Calculated properties

| Formula | Case | Method | Remark | Result |
|---|---|---|---|---|
| HCOOH(ad) → HCOO(ad) + H(ad) on Cp/Ir(111) (Cp precoverage 1.9 × 10¹⁴ cm⁻²) | in-plane cell area 1.61 nm² | optB88-vdW//rev-vdW-DF2 | the same calculation in rev-vdW-DF2 missed its lab check on clean surfaces' barriers; the layer has a lower arrangement that the search missed | forward activation barrier from the adsorbed reactant 0.14 eV; E_a of the reverse step, with the products adsorbed apart as the reference 0.89 eV |
| (CH3)3CNH2(ads) → (CH3)3CNH(ads) + H(ads) on Mo(110) at a PF3 precoverage of 3.6 nm⁻² | in-plane cell area 1.12 nm² | RPBE//rev-vdW-DF2 | - | forward activation barrier from the adsorbed reactant 1.12 eV; difference in gas-referenced transition-state energy between the covered and clean surfaces (covered − clean) 0.29 eV |
| the reaction RhO(MeCp)* → RhO* + (MeCp)* on Rh(100) | - | r2SCAN+rVV10//rev-vdW-DF2 | the same calculation in rev-vdW-DF2 missed its lab check; a bond is so stretched that an adsorbate may be little more than its pieces | forward activation barrier from the adsorbed reactant 0.56 eV |
| the reaction Ru(acac)2(CO)2* → Ru(acac)2(CO)* + CO* on Ru(10-15) precovered with 1.2 acac per nm² | 1.69 nm² cell, acac: acetylacetonate | optB88-vdW//rev-vdW-DF2 | the same calculation in rev-vdW-DF2 missed its lab check on clean surfaces' barriers | forward activation barrier from the adsorbed reactant 0.41 eV |